Calculated properties

[r2SCAN meta-GGA] orthorhombic SrSnO3 (Pnma): Sr a-axis RMS displacement at 298 K = 0.084 angstrom, √⟨u_b²⟩ of Sr at 298 K = 0.080 angstrom, √⟨u_c²⟩ of Sr at 298 K = 0.080 angstrom, Sn a-axis RMS displacement at 298 K = 0.053 angstrom, √⟨u_b²⟩ of Sn at 298 K = 0.053 angstrom, √⟨u_c²⟩ of Sn at 298 K = 0.053 angstrom
[r²SCAN+U] ilmenite NiTiO₃ (R3̄, #148), at 600 K: median phonon MFP for thermal transport = 26 nm, median phonon group velocity (heat-carrying modes) = 4.1 km/s, median lifetime of the phonons responsible for heat conduction = 4.9 ps
[r2SCAN meta-GGA] Ba₃MgIr₂O₉ (P3̄m1, #164): mean on-site force constant Φ_ii of Ba = 111 N/m, mean on-site force constant Φ_ii of Mg = 116 N/m, mean on-site force constant Φ_ii of Ir = 611 N/m, mean on-site force constant Φ_ii of O = 168 N/m
[r²SCAN+U] NaCoPO₄ (P2₁/c, #14): maximum phonon wavenumber = 1150 cm^-1, frequency of the highest longitudinal optical (LO) mode at the Γ point = 1148 cm^-1, average phonon frequency ⟨ω⟩ = 436 cm^-1, first-moment Debye temperature = 837 K, width of the largest phonon bandgap = 289 cm^-1, zero-point energy correction = 81.1 meV/atom
[r²SCAN+U] LaMn3Rh4O12 (Im-3): total magnetic moment per atom = 0.00 Bohr magnetons per atom
[HSE06 hybrid DFT] Sr₂NCl (R3̄m, #166): electronic dielectric constant = 4.10, refractive index = 2.02, Δn = 0.081, normal-incidence reflectance below the band gap = 0.115, electronic polarizability = 11.2 Å³ per formula unit
[r²SCAN + SOC] ordered SrSe₀.₂₅S₀.₇₅ (P4/mmm, #123), negative charge carriers (e⁻): S at carrier concentration 1e+18 cm⁻³ and T = 300 K = -495 μV/K, S at carrier concentration 1e+19 cm⁻³ and T = 300 K = -299 μV/K, S at carrier concentration 1e+20 cm⁻³ and T = 300 K = -124 μV/K, S at carrier concentration 1e+21 cm⁻³ and T = 300 K = -29 μV/K
[r2SCAN meta-GGA] RbGa₃(SeO₃)₂F₆ (P6₃mc, #186), at 300 K: third-order force as a percentage of the second-order force for classical thermal displacements = 16, percent 4-phonon contribution to τ⁻¹ of heat-carrying phonons = 22, wave-like tunneling share of κ_L in percent = 27